Sc2InAlO6 (R3), R3 order with 46% unlike pairs
functional: r2SCAN0
remark: doubtful: it includes the strain energy of another functional's geometry
energy relative to the R3 order with 54% unlike pairs: 7.951 meV/atom

scandium indium gallium oxide Sc₂InGaO₆ (#146), R3 configuration, 100% heteroatomic pairs
functional: DFT-PBE
energy relative to the R3 order with 54% unlike pairs: 5.434 meV/atom